Calculated properties

- bulk ZrF4 [C2/c], etch reaction ZrF4(s) + 2 HBr(g) → ZrF2Br2(g) + 2 HF(g): ωB97M-V//r²SCAN+rVV10 (remark: only r2SCAN+rVV10 has a lab check's verdict) overall reaction energy per removed atom 3.05 eV
- amorphous indium gallium oxide with an atomic In:Ga ratio of 1:1, O atom (neighbours Ga at 1.93 Å (which has 5 O), In at 2.18 Å (6 O), In at 2.19 Å (7 O), In at 2.36 Å (6 O); 2.48 Å from the defect) at interstitial H (charge -1; as H on metal; nearest metals Ga at 1.7 Å, In at 2.0 Å, Ga at 2.7 Å, In at 3.3 Å and In at 3.3 Å): DFT-r2SCAN (remark: not checked against measurements; a learned potential made the glass; usually not the lowest form at this charge; without the cell's charged background, about 0.2 eV higher per unit of positive charge; with the core hole its sign may differ) initial-state O 1s core-level binding energy shift relative to the O average in the defect-free film -0.54 eV, O 1s binding energy shift without final-state effects, relative to the same atom in the absence of the defect -0.52 eV
- protonolysis channel of the gas-phase IrF₆ + (CH₃)₃CNH₂ reaction leading to Ir((CH₃)₃CNH)F₅ + HF: r²SCAN-D4//ωB97X-D3(BJ) (remark: the same calculation in ωB97M-V missed its lab check on activation energies; strong spin-orbit coupling is left out) ΔH‡ for the quartet channel at T = 298 K referenced to the isolated reactants 81.8 kJ/mol
- bare (110) face of molybdenum, reaction SiH2(NEt2)2 → C8H21N2Si* + H* (by C-H scission; SiH2(NEt2)2 = bis(diethylamino)silane) at a full inhibitor layer of (dimethylamino)trimethylsilane (bound by SiMe3(NMe2) → SiC5H14N* + ½ H2; 2.0 per nm²), 1.54 nm² supercell, gas pressure 10 Pa: transition-state theory on optB88-vdW//r²SCAN+rVV10 (remark: not checked against measurements; the inhibitors move aside, over an unknown barrier; with estimated vibrations) log10 of the rate constant from the adsorbed state in s⁻¹ at 250 °C 2.6